First-principles data

r2SCAN+rVV10 gives NiBi6Ca5O12Cl6 [Pm, No. 6] a volume of 19.1 Å³/atom.
HSE06 gives MnCo4O8 [P2_1/c, No. 14] a calculated VBM–CBM gap of 2.35 eV.
r2SCAN predicts that SrCaSn [Pnma] has an enthalpy of formation of -0.81 eV atom⁻¹.
r2SCAN+U gives FeNi2F7 [C2/c, No. 15] a D_calc of 4.49 g/cm3 and a decomposition energy (negative if stable) of 28 meV atom⁻¹.
r2SCAN+rVV10 gives V5La2Sb3 [R-3m, No. 166] a magnetization M of 0.03 μB per atom.
r2SCAN+rVV10 predicts that tantalum dinitride [C2/m, No. 12] has a volume of 11.5 Å³/atom.
r2SCAN gives ScAuO [P4/nmm, No. 129] a magnetization M of 0.00 μB per atom.
r2SCAN+rVV10 gives NbLaF7 [P-1, No. 2] a volume of 13.8 Å³/atom.